Computed values

Formula & Case & Method & Remark & Stable defect charge at E$_{F}$ − E$_{V}$ = 0, with E$_{V}$ that of GaN [e] & Equilibrium charge state with E$_{F}$ at the conduction band edge of GaN [e] \\
\hline
F on N's site with added H near the interface of Si3N4 on the polar faces of GaN & d = 3.2 Å into GaN, interface 1: Ga-polar GaN(0001)/Si$_{3}$N$_{4}$ & DFT (r2SCAN) & one site in one model; shallow levels aren't counted; its depth differs with its charge & 3 & 1 \\